Simulation summary

Compound & Symmetry & System & Method & Remark & Result \\
\hline
methylated amorphous SiO$_2$ as a model for SiOCH, with 2.8 Si–CH$_3$ nm⁻² and 1.4 OH nm⁻² & - & reaction O-H* + Ru(dmbd)(CO)3 → O-Ru(CO)3(dmbd·H)* (Ru(dmbd)(CO)3 = tricarbonyl(2,3-dimethylbutadiene)ruthenium), 1.45 nm² cell & rev-vdW-DF2//r²SCAN+rVV10 & not checked against measurements; one patch of a glass that a learned potential made; the slab may have a lower form & ΔE$_{rxn}$ (separated reactants → adsorbed products) -0.55 eV \\
isolated Sn atom on substrate-free 1H-MoSe$_2$ single layer with a through-thickness Se divacancy, one Se atom missing from each face at the same lateral site & - & where it lands, in a periodic sheet of 79 atoms & r²SCAN+rVV10 & - & HOMO level, with the atom-side vacuum level as zero -5.12 eV; LUMO energy relative to the vacuum level on the atom's side -4.49 eV \\
defect complex of an oxygen vacancy and an added fluorine atom near the a-SiO$_2$/a-InGaZnO$_4$ heterointerface (model 2) & - & 2.1 Å into the amorphous InGaZnO4 from interface 2 & DFT-HSE06 & one site in one model; a lower structure may be missing; not checked against measurements & defect passivation energy, F$_2$ molecule reference, mid-gap Fermi level of amorphous InGaZnO$_4$ (negative = energy released) -2.39 eV; passivation reaction energy with HF as source and 1/2 H$_2$ as by-product, E$_F$ at mid-gap of amorphous InGaZnO$_4$ (negative if exothermic) 0.51 eV \\
the gas-phase dissociative ionization e⁻ + 4-ClC6H4NH2 → C6H4Cl⁺ (SMILES Clc1cc[c]cc1) + NH2 + 2 e⁻ & - & parent molecule: 4-chloroaniline & B2GP-PLYP-D3(BJ)//ωB97X-D3(BJ) & this method's mean absolute error is over its lab check's limit & thermodynamic energy threshold E$_{thr}$ at 0 K 12.90 eV \\
corundum (aluminum oxide) & - & silicon–oxygen complex (Si$_{Al}$–O$_{i}$), charge -1, atom: O with 4 Al at 1.86 to 1.97 Å and 3 O at 2.16 to 2.28 Å, part of the defect & PBEsol ΔSCF on r²SCAN geometries & such values missed their lab check & O 1s core-electron binding energy shift (ΔCEBE) relative to the pristine lattice -1.63 eV \\
clean (001) surface of C54-type TiSi$_2$ & - & tricarbonyl(trimethylenemethane)ruthenium adsorbed on a full inhibitor layer of 3-hexyne (bound by hexyne → C6H9* + H*; 2.6 per nm²), 1.57 nm² cell & rev-vdW-DF2//r²SCAN+rVV10 & not checked against measurements; the slab has a lower form & molecular ΔE$_{ads}$ (negative for binding) -0.32 eV \\
Re-substituted 2H-MoTe$_2$ (P63/mmc, 4.17% of Mo replaced, N_Re = 5.4×10²⁰ cm⁻³) & - & bulk layered crystal, periodic array of neutral dopants, at the undoped r2SCAN+rVV10 lattice, a competing form, site symmetry -6m2 & r²SCAN+rVV10 & not checked against measurements & energy relative to the preferred form with site symmetry mm2 0.10 eV; average first-shell distance around rhenium 2.693 angstrom; Re offset from the regular lattice position 0.00 angstrom; total magnetic moment per dopant 0.43 μB \\
Ir(cyclo[CCH2CH2CHCHCH2CH2CH])(EtCp) adsorbed on Si-terminated IrSi(011) (axes b < a < c) & - & - & rev-vdW-DF2 & - & total net Bader charge summed over the adsorbate atoms -1.02 e; work function change upon adsorption at one adsorbate per 1.57 nm² -1.04 eV; highest-frequency harmonic mode of the adsorbate 3150 cm-1 \\
polar orthorhombic (Pca21) HfO$_2$ with Si on 6.25% of the cation sites & - & stress-free, one quasi-random Hf30Si2O64 cell & r²SCAN+rVV10 & - & mean net Bader charge of Si 3.30 e; mean net Bader charge of Hf 2.73 e; mean net Bader charge of O -1.38 e \\
β-gallium(III) oxide & C2/m & chromium dopant on a gallium site (Cr$_{Ga}$), on the Ga site with 4 O neighbours at a mean 1.84 Å, net spin 0 μB at charge +3 and 1 μB at charge +2 & HISS & this method missed its lab check & charge-state transition level (+3/+2) referenced to the VBM 0.50 eV; charge-state transition level (+3/+2) under the CBM 4.89 eV \\
a-SiC:H with 42 at.% H (modeled as Si$_{40}$C$_{44}$H$_{60}$) & - & reaction Si-CH3 + H2O → Si-OH + CH4 of one molecule with one Si-CH3 bond, at one 1.89 Å bond picked for a low product, with the attacked Si bonded to 3 C and 1 Si, and the leaving C to 3 H and 1 Si at angles of 107°, 107° and 119° to the bond & PBE0-D3(BJ) on r²SCAN+rVV10 geometries & barely checked against measurements; the glass is a bond-switching model; probably about 0.2 eV too low, to judge by coupled cluster on molecules & saddle-point energy (isolated molecule + pristine glass taken as zero) 1.96 eV; activation energy E$_a$ from the lowest-energy pre-reaction state at the bond 1.49 eV \\
gas-phase dissociative ionization e⁻ + HCOOMe → CH3OCO + H⁺ + 2 e⁻ & - & parent molecule: methyl formate & CCSD(T)//ωB97X-D3(BJ) & - & thermodynamic energy threshold E$_{thr}$ at 0 K 17.82 eV \\
interstitial C at the asymmetric 35.4° grain boundary (1 -4 1)/(-11 -4 5) (Σ27) in fcc Rh & - & site ranked 1 of 129 from the most stable by a learned potential, 1.09 solute atoms per nm² & r²SCAN + Landauer transport & this method missed its lab check on pure metals' clean boundaries & added area-specific resistance vs. the undoped boundary 0.025 fΩ m²; areal resistance 0.470 fΩ m²; average electron reflection coefficient, incident from the (1 -4 1) grain 52.7 %; average electron reflection coefficient, incident from the (-11 -4 5) grain 52.3 %; area-normalized Landauer conductance 1.118 ×10¹⁵ S/m² \\
CO* on Co(0001) & - & - & r²SCAN+rVV10//rev-vdW-DF2 & the same calculation in rev-vdW-DF2 missed its lab check & adsorption energy ΔE$_{ads}$ (exothermic negative) -1.69 eV; ΔE$_{form}$ with CH$_4$, H$_2$O and H$_2$ gases as the energy reference 1.38 eV \\
Cl on S's site beside Cl on S's site in the same plane in free-standing monolayer 2H-WS2 & - & - & r²SCAN+rVV10 & such values missed their lab check & charge-state transition level (0/-1) referenced to the VBM 2.01 eV; charge-state transition level (0/-1) under the CBM -0.04 eV; ε(0/-1) − E$_{vac}$ -3.94 eV \\
O$_2$ molecule at an interstitial site in amorphous InGaZnO with an In:Ga:Zn ratio of 2:1:3 & - & mean over sites beside voids & HISS & a learned potential made the glass; not checked against measurements, and a related check on crystals missed & U_eff 0.19 eV \\
a free-standing (001) film of 6 cation layers cut from polar orthorhombic (Pca21) ZrO2 & - & polar axis c, 1×2 cell, with 2 × (OH⁻ added on the positive face and H⁺ added on the negative face), doped with 2 Al for Zr and 1 O vacancy per 53 Å² cell, dopants in the outermost cation layer at the polarization's positive face & LDA on r²SCAN+rVV10 geometries & the same calculation in r2SCAN+rVV10 missed its lab check; includes a lasting rearrangement of the host; the doped film is only metastable with the dopants in the middle & dopant site energy relative to the mid-film position (negative = more stable) -0.561 eV per Al \\
reaction Ti(HN(CH3)2)(NH2)(Cp)* → Ti(NH2)(Cp)* + HN(CH3)2* on N/Ti-terminated TiN(100) & - & - & harmonic transition-state theory on r²SCAN+rVV10//rev-vdW-DF2 & the same calculation in rev-vdW-DF2 missed its lab check on barriers & log10(k$_f$/s⁻¹) at 200 °C 11.1; log10(k$_f$/s⁻¹) at 300 °C 11.6; log10(k$_f$/s⁻¹) at 400 °C 11.9; common logarithm of the rate constant of the back reaction in s⁻¹ per site, at 300 °C and unit coverages 7.2 \\
InGaZnO$_4$ (amorphous, low density, 5.53 g/cm³) & - & O atom (bonded to 1 In and 2 Ga; 3.45 Å from the defect) at an O vacancy (charge +2; the missing O was bonded to 2 In, 1 Ga and 1 Zn; nearest metals Ga at 2.2 Å, In at 2.3 Å, In at 2.6 Å, Zn at 3.7 Å and Zn at 3.7 Å) & DFT-r2SCAN & not checked against measurements; a learned potential made the glass; includes a lasting rearrangement of the glass; without the cell's charged background, about 0.2 eV higher per unit of positive charge; with the core hole its sign may differ & initial-state ΔBE(O 1s) vs. the O mean in the defect-free film 0.07 eV; initial-state O 1s core-level binding energy shift relative to the same atom in the defect-free structure -0.30 eV \\
MoBr$_2$(a) + H(a) → MoBr(a) + HBr(a) step on a β-Mo$_2$N(001) slab with both Mo and N in the terminating layer & - & - & harmonic transition-state theory on r²SCAN+rVV10//rev-vdW-DF2 & the same calculation in rev-vdW-DF2 missed its lab check on barriers; the program warned about an electronic state; only an estimate, as no saddle converged & log10 of the forward reaction rate per site in s⁻¹ at unit coverages and 200 °C -14.8; log10 of the forward reaction rate per site in s⁻¹ at unit coverages and 300 °C -10.0; log10 of the forward reaction rate per site in s⁻¹ at unit coverages and 400 °C -6.6; common logarithm of the rate constant of the back reaction in s⁻¹ per site, at 300 °C and unit coverages 11.2 \\
rutile-phase TiO$_2$ & - & (111) film strained 50% of the way to the lattice of SnO2, space group Cc, the ideal rutile cell's axes a ≤ b, single domain at 0 K and fixed strain & DFT (LDA) & the same calculation in r2SCAN+rVV10 missed its lab check; the cell is polar, so this may be a frozen ferroelectric's response; undoped rutile TiO2 comes out much too soft & average static permittivity ⟨ε$_s$⟩ 258; total (electronic + ionic) out-of-plane dielectric constant 318; ε$_s$ along a 155; static ε$_r$ along b 155; c-axis static κ 463 \\
bare Mo(110) & - & MoCl5 adsorbed on a full inhibitor layer of p-toluidine (bound by toluidine → C7H8N* + ½ H2; 2.0 per nm²), 1.54 nm² cell & r²SCAN+rVV10 & the adsorbed precursor is ionized, so this holds only at about one per cell & shortest Cl–H distance between the molecule and an inhibitor (Cl in the molecule, H in the inhibitor) 2.23 angstrom; z-position of the precursor Mo relative to the top heavy atom of the undisturbed layer 3.1 angstrom; net Bader charge of the adsorbed molecule -1.06 e \\
Cu(acac) adsorbed on Cu(111) & - & acac: acetylacetonate & RPBE//rev-vdW-DF2 & the same calculation in rev-vdW-DF2 missed its lab check & formation energy (reference phases: Cu(s), CH$_4$(g), H$_2$O(g), H$_2$(g)) 6.77 eV \\
amorphous In-Ga oxide (In:Ga = 1:2) & - & Ga atom (bonded to 4 O; 3.98 Å from the defect) at an O vacancy (charge 0; the missing O was bonded to 4 Ga; nearest metals Ga at 1.8 Å, Ga at 2.1 Å, Ga at 2.3 Å, Ga at 2.3 Å and Ga at 3.2 Å) & HSE06 on r²SCAN geometries & such values missed their lab check; a learned potential made the glass & ⁷¹Ga quadrupolar coupling constant C_Q -12.8 MHz \\